Calculated properties

| formula | case | functional | isotropic hyperfine parameter A_iso of ¹⁴N [MHz] | ¹⁴N anisotropic hyperfine constant b (A∥ = a + 2b) [MHz] | CQ(¹⁴N) [MHz] | spin-up minus spin-down electron count in the atom's Voronoi cell [electrons] |
|---|---|---|---|---|---|---|
| beta-silicon nitride | interstitial Si (Si_i), charge -1, spin 1/2, about Cs symmetry, nucleus: N with 3 Si at 1.70 to 1.83 Å, 2.85 Å from the atom with the most spin, mean of 2 alike | DD-PBE0 on HSE06 geometries | 6.07 | 2.24 | -2.17 | 0.047 |